Calculated properties

According to r²SCAN, the 11 O atoms (those within 4 Å of the defect) at an O vacancy (charge +2; the missing O was bonded to 2 In and 2 Zn; nearest metals Zn at 1.9 Å, Zn at 2.3 Å, In at 2.3 Å, In at 3.0 Å and Zn at 3.3 Å) in a-InGaZnO4 (low density, 4.75 g/cc) (remark: not checked against measurements; a learned potential made the glass; the structure isn't a minimum in HSE06; includes a lasting rearrangement of the glass; without the cell's charged background, about 0.2 eV higher per unit of positive charge) has an average O 1s XPS binding-energy shift (initial-state approximation, referenced to the same atoms without the defect) of 0.01 eV.
At the r2SCAN with HSE06 band edges level, substitutional Ge on the Zn site in ordered inverse spinel Zn2SnO4 [P4_122] (4a site, 6-fold coordinated by O, average neighbour distance 2.13 Å, at the chemical potentials giving the lowest formation energy, μ_Ge = -0.12 eV and μ_Zn = -0.48 eV referenced to the elements) (remark: a lower state may be missing; not checked against measurements) shows a formation energy E_f of the defect with charge +2 for a Fermi level at the top of the valence band of -5.05 eV and a formation energy for EF in the middle of the band gap of -1.78 eV.
At the HSE06 ΔSCF level, an O atom (bonded to 2 Si at 1.67 Å and 1 Na at 2.37 Å; bonded to the added Na; 4.3 Å into the amorphous SiO2 from the interface) at interstitial Na (charge +1; 2.9 Å into the amorphous SiO2 from the interface) in a stack of SiO2 with an underlying Si3N4 layer (remark: atoms' shifts narrowly missed their lab check; one small model of the interface) shows an O 1s binding energy shift relative to the average inside the defect-free amorphous SiO2 of 0.92 eV.
According to r2SCAN with a full core hole, an O atom (neighbours Zn at 1.90 Å (which has 4 O), Zn at 2.03 Å (5 O), In at 2.19 Å (5 O), In at 2.29 Å (5 O)) in amorphous In-Ga-Zn-O (In:Ga:Zn = 3:1:2) (melt-quench model no. 1, without defects, 1 eV smearing, energy calibration from the experimental ZnO peak position) (remark: not checked against measurements; a learned potential made the glass) has a cross section at the 1st of 3 maxima in the O K-edge NEXAFS spectrum of 1.08 Mb, a cross section at the 2nd of 3 maxima in the O K-edge NEXAFS of 0.64 Mb and a peak absorption cross section σ_peak at the oxygen K edge (3rd peak out of 3) of 0.42 Mb.
At the r2SCAN+rVV10 level, one He atom in a-C:H with 36 at.% H (modeled as C96H54) (min.-energy site, 1 cell, d(center–nearest atom) = 2.65 Å in pristine glass, min. contact d(He···H) = 2.65 Å) (remark: not checked against measurements; the glass is a bond-switching model) shows a solution energy (relative to the free gas, negative if bound) of -0.04 eV and a zero-point energy (ZPE) contribution to the energy of solution of 0.01 eV.
According to HSE06 on r2SCAN geometries, AlN [P6_3mc] (wurtzite, uniaxial strain perpendicular to the (0001) plane, in-plane lattice parameters fixed) (remark: not checked against measurements) has a σ_ideal (uniaxial strain, est. at r2SCAN ε_peak) of 41.1 GPa.
At the rev-vdW-DF2 level, an interstitial P atom in the subsurface layers of the Al/Ir-terminated IrAl(110) slab (energetically most favourable site 2.15–4.3 Å into the slab, at 2.0 P atoms per square nanometre) (remark: a whole plane shifted sideways, so it may depend on the slab's size; metastable, as a structure with a displaced host atom lies lower) shows a vertical offset of P above the highest atoms of the clean substrate of -2.54 Å, a nearest-neighbor P–Ir distance of 2.19 Å, a nearest-neighbor P–Al distance of 2.23 Å and a QTAIM charge of P of -0.70 e.
According to HSE06-D3(BJ)//r2SCAN+rVV10, the reaction SiH4(g) → SiH3* + H* (dissociative adsorption) at two bonded surface atoms (bare Si and bare Si) on otherwise hydrogen-terminated Si(110) surface (surface cell area 1.25 nm²) (remark: r2SCAN+rVV10 missed its lab check on barriers) has a forward reaction barrier from the adsorbed state of 0.36 eV, a transition state energy with respect to the isolated reactants of -0.10 eV, a reverse barrier height Eb,rev of 2.34 eV and an overall reaction barrier, maximum energy rise from any state to a subsequent state of 0.36 eV.
At the optB88-vdW//rev-vdW-DF2 level, the reaction Ir(MeCp)(chd)* + O* → Ir(cyclo[C(CH2)CHCHCHCH])(chd)* + OH* on Ir(111) precovered with 5.0 O per nm² (1.61 nm² cell, chd: 1,3-cyclohexadiene) (remark: the same calculation in rev-vdW-DF2 missed its lab check on clean surfaces' barriers) shows an E_act vs. separately adsorbed reactants of 1.35 eV.
According to ωB97M-V with measured sublimation enthalpies and rev-vdW-DF2's formation energy of the solid, the reaction Pt(CH3)2(cod)(g) + SiH3N(CH3)2(g) → PtSi(s) + CH3NCH2(g) + 5 C2H2(g) + 6 H2(g) (cod: 1,5-cyclooctadiene) (remark: this method missed its lab check) has a change in enthalpy on reaction, ΔH, at 298 K of 10.64 eV.
According to HSE06-D3(BJ)//r2SCAN+rVV10, an inhibitor layer of aniline (bound by aniline + OH* → C6H6N* + H2O) on a-SiO2 (4.1 OH/nm²) (1.45 nm² surface unit cell) (remark: r2SCAN+rVV10 missed its lab check on layers' densities and losses; one patch of a glass that a learned potential made; the full layer is unfavourable at 200 °C and 100 Pa; the slab has a lower form; this layer may not form) has a differential adsorption reaction energy per molecule, 2.8 → 3.4 molecules/nm² (negative = exothermic) of 0.17 eV and a differential adsorption reaction energy per molecule, 3.4 → 4.1 molecules/nm² (negative = exothermic) of 0.69 eV.
According to r²SCAN, F-doped SnO2 (P42/mnm, 2.08% of O sites substituted, 1.1×10²¹ cm⁻³) (periodically doped with neutral impurities, r2SCAN cell parameters from before doping, excluding SOC) (remark: not checked against measurements) has a ratio of doped to pristine band group velocity at the Fermi level, with supercell folding corrected for of 0.99, an unfolded spectral weight at the Fermi wave vector kF of 98 %, a F contribution to the band at the Fermi level of 0.8 % and a fraction of the band on the replaced host atom prior to doping, at the Fermi surface of 1.0 %.
According to rev-vdW-DF2, MoCl5 adsorbed on Mo(321) precovered with 10.8 H per nm² (1.11 nm² cell) (remark: this method missed its lab check on clean surfaces; the layer rearranges into a higher form than its reference, and a lower one may exist; it may split as it lands) has a binding energy to the surface (negative if bound) of -4.94 eV.
According to optB86b-vdW, bilayer H-MoTe2 at 0° twist with one layer sliding from the AbA BcB to the AbA CaC configuration (ε_biaxial = +2%, registry given bottom first, anions in caps) (remark: the same calculation in r2SCAN+rVV10 missed its lab check; sensitive to the choice of valence shells) has a shear DW width (FK model) of 2.98 nm.
At the transition-state theory on HSE06-D3(BJ)//r2SCAN+rVV10 level, the reaction OH* + Si(nBu)(OH)3 → C4H11O3Si* + H2O (Si(nBu)(OH)3 = butyltrihydroxysilane) on a-HfO2 (6.7 OH/nm²) (1.19 nm² periodic slab, gas held at 10 Pa) (remark: r2SCAN+rVV10 missed its lab check on sticking probabilities; a lower path may exist; one patch of a glass that a learned potential made; with estimated vibrations) shows a kB T² d ln k/dT for the reaction from the adsorbed state at 250 °C of 0.39 eV, a log10 of the rate constant from the adsorbed state in s⁻¹ at 250 °C of 9.0, a lg(k_rev/s⁻¹), T = 250 °C of 7.5 and a decadic logarithm of the reaction probability per incident molecule at 250 °C of 0.0.
According to r2SCAN+rVV10, oxygen-deficient, aluminum-doped HfO2 in the polar Pca21 structure (compensating vacancies on 1.56% of O sites, dopants on 6.25% of cation sites and filling adjacent cation layers one by one along the c axis) (Pbcm-mediated uniform switching, O displaced through the metal planes, Hf30Al2O63 supercell, no external stress) (remark: not checked against measurements) has a ΔEsw (switching barrier) of 137.3 meV per formula unit, an energy of the switched state referenced to the as-built state, dopants staying on the same sites of -0.1 meV per formula unit and a half the switched polarization along c of 70.2 μC/cm2.